transition state for Si penetration into the Al-terminated Al3Ti(110) surface, 1.4 Si/nm², most stable subsurface site at depth ≤ 2.15 Å ↔ most stable site at depth 2.15–5 Å
functional: rev-vdW-DF2
remark: the saddle leads to a state with a displaced host atom
vibrational frequency of Si in the fixed host (lower of two modes across the path): 220 cm⁻¹
vibrational frequency of Si in the fixed host (higher of two modes across the path): 375 cm⁻¹